Calculated properties

clean InAs(110) surface, reaction PH2C(CH3)3(g) → PHC(CH3)3* + H* (dissociative adsorption; PHC(CH3)3 goes to the In atom and H to the As atom) at two bonded surface atoms (bare In and bare As), cell cross-section 1.57 nm² parallel to the surface by r2SCAN+rVV10 → product-state bond length of the newly formed P–In bond 2.54 Å, product-state bond length of the newly formed H–As bond 1.51 Å